First-principles data

Sc2TaVC4 in P63/mmc
functional: DFT-r2SCAN
total magnetic moment per atom: 0.00 μ_B/atom

InIr3S6 in Pc
functional: DFT-r2SCAN
total magnetic moment per atom: 0.00 μ_B/atom

Tl3SnSbSe4 in Cm
functional: r²SCAN+rVV10
total magnetic moment per atom: 0.00 μ_B/atom

KScSe2 in R-3m
functional: DFT-r2SCAN
total magnetic moment per atom: 0.00 μ_B/atom

Tm3SiN in Cmcm
functional: DFT-r2SCAN
remark: 4f moments left out
total magnetic moment per atom: 0.04 μ_B/atom

MoB3P5 in P3m1
functional: DFT-r2SCAN
total magnetic moment per atom: 0.00 μ_B/atom

CaCr2Se4 in Imma
functional: DFT-r2SCAN
total magnetic moment per atom: 0.86 μ_B/atom

MgCo2S4 in Fd-3m
functional: DFT-r2SCAN
total magnetic moment per atom: 0.00 μ_B/atom

β-As2Te3 in R-3m
functional: r²SCAN+rVV10
total magnetic moment per atom: 0.00 μ_B/atom

NiGeP2 in P-1
functional: DFT-PBE
total magnetic moment per atom: 0.00 μ_B/atom

MgIrO4 in I41md
functional: DFT-r2SCAN
total magnetic moment per atom: 0.00 μ_B/atom

S5O4 in I-4
functional: rev-vdW-DF2
total magnetic moment per atom: 0.00 μ_B/atom

RbPrSe2 in R-3m
functional: r²SCAN+rVV10
remark: 4f moments left out
total magnetic moment per atom: 0.00 μ_B/atom

Sr2NbO4 in I4/mmm
functional: DFT-r2SCAN
total magnetic moment per atom: 0.00 μ_B/atom

V3F8 in P2/m
functional: r²SCAN+rVV10
total magnetic moment per atom: 0.64 μ_B/atom

Li3Zn4Fe3O10 in Pm
functional: r²SCAN+U
total magnetic moment per atom: 0.00 μ_B/atom

Ba3Au4Se4F2 in I-42m
functional: r²SCAN+rVV10
total magnetic moment per atom: 0.00 μ_B/atom

Mg5Tl2 in Ibam
functional: DFT-r2SCAN
total magnetic moment per atom: 0.00 μ_B/atom

W2ReB2C in Cmmm
functional: BEEF-vdW
total magnetic moment per atom: 0.00 μ_B/atom

Co2O(AsO4) in C2/c
functional: r²SCAN+U
total magnetic moment per atom: 0.00 μ_B/atom

MnFe2B3 in Pnma
functional: DFT-r2SCAN
total magnetic moment per atom: 1.07 μ_B/atom

Li7Co2O7 in P-31m
functional: DFT-r2SCAN
remark: the magnetic order is undecided
total magnetic moment per atom: 0.06 μ_B/atom

K2ZnPdF6 in P4/mmm
functional: DFT-r2SCAN
total magnetic moment per atom: 0.00 μ_B/atom

K5AgO2I2 in Pbam
functional: DFT-r2SCAN
total magnetic moment per atom: 0.00 μ_B/atom

vysotskite (PdS) in P42/m
functional: DFT-r2SCAN
total magnetic moment per atom: 0.00 μ_B/atom

LaYGe3 in C2221
functional: DFT-r2SCAN
total magnetic moment per atom: 0.00 μ_B/atom

Ruddlesden–Popper Sr3Ti2O7 in I4/mmm
functional: r²SCANh
total magnetic moment per atom: 0.00 μ_B/atom

Tl3SbS4 in I-43m
functional: r²SCANh
total magnetic moment per atom: 0.00 μ_B/atom

CuGaGeS4 in I-4
functional: HSEsol
total magnetic moment per atom: 0.00 μ_B/atom

TlOCN in Ima2
functional: DFT-r2SCAN
total magnetic moment per atom: 0.00 μ_B/atom

Mn3CoNi2Sb3 in P3m1
functional: DFT-r2SCAN
total magnetic moment per atom: 1.25 μ_B/atom

KFeCl4 in P21/c
functional: r²SCAN+U+rVV10
total magnetic moment per atom: 0.00 μ_B/atom